Computed values

| formula | space group | system | functional | remark | result |
|---|---|---|---|---|---|
| pristine MgO(100) | - | surface O atom (bonded to 4 Mg, and to Ta of the adsorbate; 0.7 Å above the adsorbate-free surface's top heavy atom) beside intact adsorbed TaCl5, adsorption density 0.71 nm⁻² | HSE06 ΔSCF on r2SCAN+rVV10 geometries | its lab check passed, but had no case like this; a bond of the surface opens | core-level O 1s binding energy (from the vacuum level of the adsorbate-free surface, calibrated to one measured line) 535.27 eV; core-level O 1s binding-energy shift (relative to the substrate's own line) 1.58 eV |
| 4H-SiC (P63mc) doped with thallium to 3.0×10²¹ cm⁻³ (6.25% of the carbon sites) | - | neutral impurity under periodic boundary conditions, hexagonal-layer site surrounded by 4 Si, site-symmetry group 3m, cell held at the undoped r2SCAN lattice, without spin-orbit coupling | TASK on r2SCAN geometries | not checked against measurements; the structure may be peculiar to so small a cell; another form is close in energy, and other methods may prefer it | shift on doping of the lowest level into which the valence band edge splits -0.314 eV; spectral weight of the lowest level into which the valence band edge splits 71 %; shift on doping of the second-lowest level into which the valence band edge splits 4.083 eV; spectral weight of the second-lowest level into which the valence band edge splits 11 % |
| amorphous Ga-Zn-O with Ga:Zn = 2:1 | - | O atom (bonded to 3 Ga; 3.51 Å from the defect) at an O vacancy holding one H (charge -1; as H on metal; the missing O was bonded to 2 Ga and 2 Zn; nearest metals Ga at 1.8 Å, Zn at 2.1 Å, Zn at 2.1 Å, Ga at 2.4 Å and Ga at 3.3 Å) | HSE06 on r2SCAN geometries | such values missed their lab check; a learned potential made the glass; metals trap two of the electrons; includes a lasting rearrangement of the glass | quadrupole coupling C_Q of ¹⁷O 6.54 MHz |
| cleavage of the Ge–O bond by H3PO4 in water for the Ge(OH)3-OGe(OH)3 cluster model of GeO2 | - | 1 M etchant, 2 more waters treated explicitly, associative channel | LC-ωPBE-D3(BJ)/SMD//B3LYP-D4 | this method missed its lab check | Gibbs energy barrier at 25 °C (largest rise from the reactants or any minimum reached first) 33.8 kJ/mol; log10 of the Eyring rate per bond in s⁻¹ (25 °C, 1 mol/L of etchant) 6.9 |
| ordered Hf0.5Zr0.5O2 | No. 2 | Mn in an interstitial position (Mn_{i}), ordered alloy, under the most favorable growth conditions for the defect, Δμ_Mn = 0 eV relative to the elemental phase | r2SCAN with HSE06 band edges | a lower state may be missing; not checked against measurements | formation energy with Fermi level at valence band top (charge +3) -6.93 eV; formation energy with Fermi level at valence band top (charge +2) -4.71 eV; formation energy with Fermi level at valence band top (charge +1) -0.79 eV; formation energy with Fermi level at valence band top (charge 0) 3.66 eV; formation energy with Fermi level at valence band top (charge -1) 8.29 eV; formation energy with Fermi level at valence band top (charge -2) 13.39 eV |
| initially bare monoclinic WO3 (001) surface at a HF coverage of 2.8 nm⁻² | - | removal of one surface atom as WO2F2(g), cell area 1.08 nm² | RPBE//r2SCAN+rVV10 | not checked against measurements; an upper bound | removal energy (at the easiest site found, with any ligands taken from the surface) 1.18 eV |
| monoclinic hafnium(IV) oxide | - | Ti replacing Hf next to C replacing O (Ti_{Hf}–C_{O}), net charge +2, at the O lattice position having 3 Hf atoms 2.04 to 2.14 Å away | r2SCAN | - | Bader charge of O (mean over 2 atoms 3.4 Å from the defect's centre, the lower in value of 2 sorts there) -1.33 e; Bader charge of O (one atom 3.4 Å from the defect's centre, the higher in value of 2 sorts there) -1.29 e; Bader charge of Hf (one atom 4.1 Å from the defect's centre) 2.66 e; Bader charge of O (one atom 4.2 Å from the defect's centre) -1.35 e |
| ZrO2 (polar orthorhombic, No. 29) doped with Sr and Mo on 6.25% and 6.25% of the cation sites respectively | - | fully relaxed, one Zr28Sr2Mo2O64 SQS, uniform shift-across (SA) switching path through Pbcm, O passing through the cation planes | LDA | the same calculation in r2SCAN+rVV10 missed its lab check; real films switch at far lower fields | intrinsic coercive field from the path's steepest slope (forward) 14.1 MV/cm; intrinsic coercive field from the path's steepest slope (backward) 14.0 MV/cm |
| bare α-Al2O3(1-102) | - | etch step *OH + *OH → *O + H2O(g) (H2O forming from OH and a neighbouring OH; once the site has reacted with 2 HF), 1.22 nm² cell | RPBE//r2SCAN+rVV10 | not checked against measurements; a better way to the gas may need less; the initial surface may have a lower form | overall barrier (largest rise from any state to a later one, desorption included) 2.80 eV |
| monoclinic ZrO2 | P21/c | interstitial C, net spin 0 μB at charge +4 and 1 μB at charge +3, in a metastable form at charge +4 | r2SCAN | one charge is never the lowest (negative U); the host also self-traps holes; such energies were too low in their lab check | vertical photoionization energy (hole release from charge +4) 3.64 eV |
| SiO2(101) (α-cristobalite, 4.9 single silanols/nm²) | - | gain peak (mostly the O-H stretch of OH bonded to Hf; the higher in wavenumber of 2 such) in the infrared difference spectrum (after less before, reacting groups only, field normal to the surface, 20 cm-1 line width) of the step O-HfCl(OH)2* + H2O → O-Hf(OH)3* + HCl (earlier: HfCl4 binds at O-H and loses Cl as HCl, then H2O replaces the grafted group's Cl with OH, releasing HCl (twice)), simulation cell of 1.6 nm² | r2SCAN+rVV10 | not checked against measurements; the product may have lower forms | infrared intensity gained (per cell, as that of one line of the same height) 100 km/mol |
| amorphous indium gallium zinc oxide with an atomic ratio of In:Ga:Zn = 3:2:1 | - | O atom (bonded to 2 In and 1 Ga; 3.04 Å from the defect) at an O vacancy holding two H (charge 0; as two H on metals; the missing O was bonded to 2 In and 1 Ga; nearest metals Ga at 2.0 Å, In at 2.0 Å, In at 2.2 Å, Ga at 3.2 Å and Ga at 3.4 Å) | HSE06 on r2SCAN geometries | such values missed their lab check; a learned potential made the glass | quadrupole coupling C_Q of ¹⁷O 4.76 MHz |
| amorphous HfO2/amorphous In3GaZn2O8 heterostructure | - | In atom (bonded to 6 O at 2.03 to 2.36 Å; bonded to the added O; 0.9 Å into the amorphous In3GaZn2O8 from the interface) at interstitial O (charge -2; 0.7 Å into the amorphous HfO2 from the interface) in a stack | r2SCAN ΔSCF on HSE06 geometries | atoms' shifts narrowly missed their lab check; one small model of the interface; includes a wider rearrangement of the stack | core-level In 3d binding-energy shift (relative to the same atom without the defect) -0.86 eV |
| S at the Σ = 9 (114)[1-10] symmetric tilt grain boundary in fcc Ir | - | interstitial site, solute coverage 3.19 atoms/nm² | r2SCAN | a lower structure may exist; the solute changed the boundary's structure | shortest S-Ir distance 2.28 Å; shortest S-S distance 2.72 Å; Bader charge of the S solute -0.26 e; expansion normal to the boundary, relative to the clean one 0.31 Å |
| tetragonal PbTiO3 | P4mm | interstitial Ag | G₀W₀@r2SCAN + r2SCAN relaxation energies | a lower state may be missing; less sure for a partly filled d or f shell; the host's gap is unsure; not converged with the cell's size; not checked against measurements | transition level above valence band (+3/+1) 0.59 eV |
| adsorbate-free 4H-SiC(11-20) | - | etch step Cl2(g) → 2 Cl (each on 1 Si) (Cl2 breaking its Cl-Cl bond), cell area 1.07 nm² | transition-state theory on RPBE//r2SCAN+rVV10 | not checked against measurements; a spin crossing wasn't calculated; the path was followed in a higher electronic state; the saddle may be that of another motion | log10 of the rate constant of crossing the barrier in s⁻¹ (from the adsorbed state, 25 °C) 11.7; log10 of the rate constant of crossing the barrier in s⁻¹ (from the adsorbed state, 250 °C) 12.0 |
| m-HfO2 (-111) slab in vacuum (P21/c, 6 cation layers) | - | bare slab, 2 Al_Hf + 1 V_O per 44 Å² cell, Al in the 2nd cation layer | PBEsol on r2SCAN+rVV10 geometries | not checked against measurements; includes a move of the O vacancy to the surface | change on doping in the vacuum-level step (face near the dopants minus far face) -0.24 eV |
| Ru2Al3 | No. 139 | Re replacing Al (Re_{Al}), energetically preferred site among the inequivalent ones | optB86b-vdW on r2SCAN geometries | not checked against measurements | solution energy (against bulk Re and bulk Al) 1.79 eV |
| 2H-aluminium nitride | - | As replacing N (As_{N}), total magnetic moment 2 μB for q = +2 and 1 μB for q = +1 | DD-r2SCAN | the spin is unsure; such barriers missed their lab check, and real ones can be far lower | Marcus capture barrier (hole capture at charge +1) 0.04 eV |
| unsupported 10-cation-layer slab model of the rutile (P42/mnm) TiO2 (001) surface | - | 3 added O per 84 Å² on each face, bound as peroxide, 2×2 supercell | r2SCAN+rVV10 | not checked against measurements; these methods wrongly put other TiO2 phases below rutile | energy relative to the bulk rutile (P42/mnm) phase and free O2 at 0 K 481.3 meV per cation |
| the gas-phase dissociation La(NMe2)3 → La(NMe2)2 + NMe2 | - | - | r2SCAN-D4//ωB97X-D3(BJ) | not checked against measurements | bond dissociation energy at 0 K 3.15 eV |
| V_As + H near the Al2O3/In0.5Ga0.5As(001) interface with cation termination | - | interface 1 (cation-terminated upper (001) face of In0.5Ga0.5As under Al2O3), 2.0 Å into In0.5Ga0.5As | HSE06 | one site in one model; the passivant doesn't stay bonded at the defect; includes a wider rearrangement of the stack; its depth differs with its charge; not checked against measurements | binding energy (positive if bound) relative to a free H atom (charge +2 before and after) 3.36 eV |
| AlCl3 adsorbed on the CH2CHCH2-precovered (3.0 nm⁻²), Al/Rh-terminated RhAl(110) surface | - | A = 1.01 nm² | RPBE//rev-vdW-DF2 | the same calculation in rev-vdW-DF2 missed its lab check on clean surfaces | adsorption energy (negative if bound) -0.82 eV |
| the gas-phase ligand exchange Ta(CH3)2I3 + Al(CH3)3 → Ta(CH3)3I2 + Al(CH3)2I | - | - | collision-limit rate theory on ωB97M-V//ωB97X-D3(BJ) | not checked against measurements; no saddle was found, and the real rate may be far lower; one step's saddle wasn't found in DFT | log10 of an upper bound on the rate constant in cm³ molecule⁻¹ s⁻¹ (100 °C, high-pressure limit) -9.6; log10 of an upper bound on the rate constant in cm³ molecule⁻¹ s⁻¹ (200 °C, high-pressure limit) -9.5; log10 of an upper bound on the rate constant in cm³ molecule⁻¹ s⁻¹ (300 °C, high-pressure limit) -9.5; log10 of an upper bound on the rate constant in cm³ molecule⁻¹ s⁻¹ (400 °C, high-pressure limit) -9.4 |
| the aqueous cleavage of the Si-O bond of Si(OH)3-OSi(CH3)3 (a cluster model of a silylated oxide or low-k film) by water | - | 3 further explicit waters, in pure water, associative path | ωB97M-V/SMD//B3LYP-D4 | this method missed its lab check | Gibbs energy of the reactant complex relative to the separated reactants (25 °C) 12.1 kJ/mol; Gibbs energy of the first intermediate relative to the separated reactants (adduct, 25 °C) 99.0 kJ/mol; Gibbs energy of the second intermediate relative to the separated reactants (adduct, 25 °C) 77.7 kJ/mol; Gibbs energy of the product complex relative to the separated reactants (25 °C) 26.6 kJ/mol |
| amorphous In-Ga-Zn oxide (In:Ga:Zn = 1:3:2) | - | Ga atom (bonded to 4 O; 1.89 Å from the defect) at an O vacancy (charge +2; the missing O was bonded to 1 In, 1 Ga and 2 Zn; nearest metals Ga at 1.9 Å, Zn at 2.3 Å, Zn at 2.3 Å, In at 2.8 Å and Zn at 3.4 Å) | HSE06 on r2SCAN geometries | such values missed their lab check; a learned potential made the glass | quadrupole coupling C_Q of ⁷¹Ga 32.3 MHz |
| GaSb (F-43m) with Ge on 3.12% of the Ga sites (5.5×10²⁰ cm⁻³) | - | periodic array of neutral dopants, at the undoped r2SCAN+rVV10 lattice, no spin-orbit coupling | LAK on r2SCAN geometries | not checked against measurements | shift on doping of the lowest level into which the conduction band edge splits -0.333 eV; spectral weight of the lowest level into which the conduction band edge splits 34 %; shift on doping of the second-lowest level into which the conduction band edge splits 0.019 eV; spectral weight of the second-lowest level into which the conduction band edge splits 62 % |
| gaseous SbOF3 | - | name: trifluorooxoantimony | G0W0@ωB97X-D3(BJ)//ωB97X-D3(BJ) | not checked against measurements | binding energy of occupied level 2 (counted from the highest, with levels of like energy grouped) 14.5 eV; binding energy of occupied level 3 (counted from the highest, with levels of like energy grouped) 16.4 eV; binding energy of occupied level 4 (counted from the highest, with levels of like energy grouped) 16.9 eV; binding energy of occupied level 5 (counted from the highest, with levels of like energy grouped) 17.5 eV; binding energy of occupied level 6 (counted from the highest, with levels of like energy grouped) 18.2 eV; binding energy of occupied level 7 (counted from the highest, with levels of like energy grouped) 21.2 eV |
| substitutional W on the Ni site of the Σ9(221)[1-10] symmetric tilt grain boundary in CsCl-type NiAl | - | GB solute coverage = 1.35 atoms nm⁻² | r2SCAN | a lower structure may exist | shortest W-Ni distance 2.52 Å; shortest W-Al distance 2.58 Å; Bader charge of the W solute -2.55 e; expansion normal to the boundary, relative to the clean one 0.07 Å |
| the reaction TaBr5* → TaBr4* + Br* on Al-terminated Al3Ta(110) precovered with 7.2 Br per nm² | - | 1.4 nm² cell | harmonic transition-state theory on rev-vdW-DF2 | this method missed its lab check on clean surfaces' barriers; the layer has a lower arrangement that the search missed; the surface itself rearranges; the layer rearranges into a higher form than its reference, and a lower one may exist; may include a further rebuilding of the surface; only an estimate, as no saddle converged; may be too fast, as any rise to the separated fragments isn't counted | log10 of the reaction probability per collision from the gas (300 °C, if the layer doesn't block it) -9.2 |
| aqueous oxidation of the Si-Si bond of SiH(NH2)2-SiH3 (a cluster model of silicon-rich nitride) by H2O2 | - | reactants plus 3 explicit H2O, etchant conc. 1 M, multistep oxidative route | ωB97M-V/SMD//B3LYP-D4 | this method missed its lab check | electronic energy of the reactant complex relative to the separated reactants -40.0 kJ/mol; electronic energy of the intermediate relative to the separated reactants (adduct) -76.9 kJ/mol; electronic energy of the second transition state relative to the separated reactants (Si-O forms, Si-Si breaks, O-O breaks and H transfer) -38.7 kJ/mol; electronic energy of the product complex relative to the separated reactants -629.3 kJ/mol |
| W dopant on the Hf site at the 180° (100) domain wall in orthorhombic Pca2_1 HfO2 | - | DW with inverted tetragonal pattern and registered polar layers, defect charge +2, at (0, 0, 0) in non-polar parent-cell coordinates, wall area per defect 51 Å² | r2SCAN on r2SCAN+rVV10 geometries | not checked against measurements; uncorrected for its images' field, which can attract the wall | binding energy to the wall (positive if they attract) 0.160 eV; size of its energy difference between the two domains 0.003 eV |